Calculations on an ordered monolayer of the alcohol C4H10O (R-OH → RO* + ½ H2, R = butyl) on bare (111)-oriented aluminum surface (Γ = 4.15 molecules nm⁻², 2/cell) with rev-vdW-DF2 yield a number of gauche defects in the tails of 0 per cell, a mean count of surface attachment bonds of 2.5 per molecule and a bond length ⟨r(O_mol–Al_surf)⟩ of 2.01 Å.

With rev-vdW-DF2, we obtain for an ordered monolayer of the phosphonic acid C12H24F3O3P (R-PO(OH)2 → RPO3H* + ½ H2, R = 12,12,12-trifluorododecyl) on adsorbate-free RuAl(110) (Γ = 3.99 molecules nm⁻², 1/cell) (remark: r2SCAN+rVV10's magnetism here may be an artefact) a number of gauche defects in the tails of 0 per cell, a mean count of surface attachment bonds of 2 per molecule and a bond length ⟨r(O_mol–Ru_surf)⟩ of 2.16 Å.

With rev-vdW-DF2, we obtain for an ordered monolayer of the carboxylic acid C12H24O3 (R-COOH → RCOO* + ½ H2, R = 11-hydroxyundecyl) on adsorbate-free TiN(100) (Γ = 4.48 molecules nm⁻², 2/cell) a number of gauche defects in the tails of 0 per cell, a mean count of surface attachment bonds of 2 per molecule and a bond length ⟨r(O_mol–Ti_surf)⟩ of 2.07 Å.

Calculations on an ordered monolayer of the carboxylic acid C13H23F3O2 (R-COOH → RCOO* + H*, R = 12,12,12-trifluorododecyl, H* on a surface anion) on bare rutile SnO2(110) (2.33 molecules per nm², 1 per cell) with rev-vdW-DF2 (remark: sensitive to the slab's thickness) yield a number of gauche defects in the tails of 0 per cell, a mean count of surface attachment bonds of 2 per molecule and a bond length ⟨r(O_mol–Sn_surf)⟩ of 2.18 Å.